With r2SCAN meta-GGA, we obtain for Mn6Fe4Ge5Si (Amm2) a formation energy from the elements of -0.2 eV/atom.
With r²SCAN+rVV10, we obtain for trigonal tin molybdenum oxide SnMo₂O₈ (P3̄1c, trigonal) a formation energy from the elements of -2.0 eV/atom.
Calculations on rhombohedral Ta-W-Fe compound Ta₆WFe₆ (R3̄m, rhombohedral) with r2SCAN meta-GGA yield a formation energy from the elements of -0.1 eV/atom.
Calculations on tetragonal Ba-Sc-Ir-Cu compound Ba₂Sc₈Ir₅Cu₃ (I4/mmm, tetragonal) with DFT (PBEsol) yield a formation energy from the elements of -0.6 eV/atom.
With DFT (PBEsol), we obtain for orthorhombic niobium oxide Nb₆O (Fddd, orthorhombic) a formation energy from the elements of -0.6 eV/atom.
With r2SCAN meta-GGA, we obtain for orthorhombic HfGe₂₄Si₁₁O₇₂ (P222, orthorhombic) a formation energy from the elements of -2.2 eV/atom.
With r2SCAN meta-GGA, we obtain for Y2(CN2)3 (R-3c) a formation energy from the elements of -0.9 eV/atom.
With r2SCAN meta-GGA, we obtain for monoclinic calcium yttrium oxide Ca₅Y₂O₈ (C2/m, monoclinic) a formation energy from the elements of -3.4 eV/atom.
Calculations on Sc2TcSi2 (P4/mbm) with r2SCAN meta-GGA yield a formation energy from the elements of -0.8 eV/atom.
With r²SCAN+rVV10, we obtain for rhombohedral magnesium scandium hafnium telluride Mg₃Sc₆Hf₂Te₁₆ (R3m, rhombohedral) a formation energy from the elements of -1.2 eV/atom.
Calculations on orthorhombic Sc₂Ti₁₁Mo₈Pt₃B₂₄ (Pmmm, orthorhombic) with DFT (PBEsol) yield a formation energy from the elements of -0.9 eV/atom.
Calculations on LiCuZnTe2 (Cm) with r2SCAN meta-GGA yield a formation energy from the elements of -0.5 eV/atom.
Calculations on orthorhombic ruthenium niobium oxide Ru₇Nb₃O₂₀ (Cmm2, orthorhombic) with r2SCAN meta-GGA yield a formation energy from the elements of -1.7 eV/atom.
Calculations on monoclinic La₃SiPI₂ (P2₁/m, monoclinic) with r²SCAN+rVV10 yield a formation energy from the elements of -1.5 eV/atom.
Calculations on PbSe (Cmcm) with vdW-DF-cx yield a formation energy from the elements of -0.5 eV/atom. Measurements on PbSe (Fm-3m) find a formation enthalpy of -24.6 kcal/mol (298 K).
Calculations on tetragonal Er₂RuSn₂SiTe (P4/nmm, tetragonal) with r2SCAN meta-GGA yield a formation energy from the elements of -0.9 eV/atom.